Computed values

Calculations on YBiTe (Pnma) with r2SCAN+rVV10 yield a volume of 29.6 Å³/atom.
Calculations on NbVGeC (P63mc) with r2SCAN yield a volume of 13.1 Å³/atom.
With r2SCAN+rVV10, we obtain for Cu2SiSe3 (Cc) a volume of 20.4 Å³/atom.
With r2SCAN, we obtain for GaSiO3 (P-31m) a volume of 11.4 Å³/atom.